According to ωB97M-V//ωB97X-D3(BJ), the gas-phase dissociative ionization e⁻ + WF5(NHtBu) → WF5 + NHtBu⁺ (rearranged) + 2 e⁻ (remark: not checked against measurements) has a thermochemical threshold at 0 K of 8.05 eV.
According to PBE0-D3(BJ)//ωB97X-D3(BJ), the electron-impact fragmentation of In(SiCl3)Cl2 gas into the cation In(SiCl3)Cl⁺ and the atomic anion Cl⁻ (remark: not checked against measurements) has a thermochemical threshold at 0 K of 7.30 eV.
At the B2GP-PLYP-D3(BJ)//ωB97X-D3(BJ) level, the gas-phase dissociative electron attachment e⁻ + TiFCl2 → TiFCl + Cl⁻ (remark: not checked against measurements) shows a thermochemical threshold at 0 K of 1.15 eV.
According to PBE0-D3(BJ)//ωB97X-D3(BJ), the gas-phase dissociative electron attachment e⁻ + NbO(OMe)3 → NbO(OMe)2⁻ + OCH3 (remark: not checked against measurements) has a thermochemical threshold at 0 K of 3.71 eV.
According to ωB97M-V//ωB97X-D3(BJ), the gas-phase dissociative ionization e⁻ + Pt(C2H4)(CO)3 → Pt(C2H4)(CO)2⁺ + CO + 2 e⁻ (remark: not checked against measurements) has a thermochemical threshold at 0 K of 8.43 eV.
According to r2SCAN-D4//ωB97X-D3(BJ), the fragmentation of gaseous Au(CO) into Au⁻ and CO upon electron attachment (remark: not checked against measurements) has a thermochemical threshold at 0 K of -1.17 eV.
At the ωB97M-V//ωB97X-D3(BJ) level, the gas-phase dissociative electron attachment e⁻ + GaCl2(NHtBu) → GaCl2⁻ + NHtBu (remark: not checked against measurements) shows a thermochemical threshold at 0 K of 0.34 eV.
According to PBE0-D3(BJ)//ωB97X-D3(BJ), the gas-phase dissociative ionization e⁻ + SiH3CH2SiH2Me → SiH3CH2SiH2 + CH3⁺ + 2 e⁻ (parent molecule: 1,3-disilabutane) (remark: not checked against measurements) has a thermochemical threshold at 0 K of 13.64 eV.
According to r2SCAN-D4//ωB97X-D3(BJ), the gas-phase dissociative ionization e⁻ + ScHEt2 → ScEt2 + H⁺ + 2 e⁻ (remark: not checked against measurements) has a thermochemical threshold at 0 K of 16.81 eV.
At the B2GP-PLYP-D3(BJ)//ωB97X-D3(BJ) level, the gas-phase ion-pair formation e⁻ + InCpCl2 → InCpCl⁺ (rearranged) + Cl⁻ + e⁻ (remark: not checked against measurements) shows a thermochemical threshold at 0 K of 6.80 eV.
At the r2SCAN-D4//ωB97X-D3(BJ) level, the gas-phase dissociative electron attachment e⁻ + Ni(CO)3(N2) → Ni(CO)2(N2)⁻ + CO (remark: not checked against measurements; the double hybrid and the other functionals disagree) shows a thermochemical threshold at 0 K of 0.05 eV.
At the ωB97M-V//ωB97X-D3(BJ) level, the gas-phase dissociative electron attachment e⁻ + GeMe3(vinyl) → GeMe2(vinyl)⁻ + CH3 (remark: not checked against measurements) shows a thermochemical threshold at 0 K of 2.04 eV.
At the B2GP-PLYP-D3(BJ)//ωB97X-D3(BJ) level, the gas-phase dissociative ionization e⁻ + nBuOH → nPr⁺ (rearranged) + CH2OH + 2 e⁻ (parent molecule: 1-butanol) (remark: this method's mean absolute error is over its lab check's limit) shows a thermochemical threshold at 0 K of 10.71 eV.
At the CCSD(T)//ωB97X-D3(BJ) level, the electron-induced cleavage of a free CF3SO3H molecule into neutral SO2(OH), the CF3⁺ fragment ion and 2 outgoing electrons (parent molecule: trifluoromethanesulfonic acid) (remark: not checked against measurements) shows a thermochemical threshold at 0 K of 11.99 eV.
At the B2GP-PLYP-D3(BJ)//ωB97X-D3(BJ) level, the gas-phase dissociative ionization e⁻ + SiHMe2Cl → SiHMe2 + Cl⁺ + 2 e⁻ (remark: not checked against measurements) shows a thermochemical threshold at 0 K of 17.77 eV.
According to B2GP-PLYP-D3(BJ)//ωB97X-D3(BJ), the gas-phase dissociative electron attachment e⁻ + EtNH2 → C2H5 + NH2⁻ (parent molecule: ethylamine) (remark: not checked against measurements) has a thermochemical threshold at 0 K of 2.84 eV.